DFT results

When Cl2 adsorbed on bare CoSi2(111), ending in a Si-Co-Si trilayer (coverage 0.91 per nm², reacted: split into 2 × Cl (on Co and Si), 1 Cl-Cl bond opened) is calculated with RPBE, the minimum Cl-Si distance between adsorbate Cl and surface Si is 2.19 Å.
We ran r²SCAN+rVV10 on SiMe3Cl adsorbed on bare β-Si3N4(0001) (0.67 intact molecules per nm²) (remark: the surface is metastable, as it has a lower form; at best metastable, as a reacted form is lower in r2SCAN+rVV10) and found that its minimum Cl-Si distance between adsorbate Cl and surface Si is 2.25 Å and its largest change in Si-Cl bond length on adsorption is 0.145 Å.